DFT results

formula & space group & functional & remark & result \\
\hline
Ti4RhCu intermetallic & P4/mmm, #123 & r²SCAN & doubtful & Drude plasma energy ħω_p along the c axis 2.222 eV \\
Hg4Mg2SeTe5 & Cm & r²SCAN & - & V/N 34 A^3/atom \\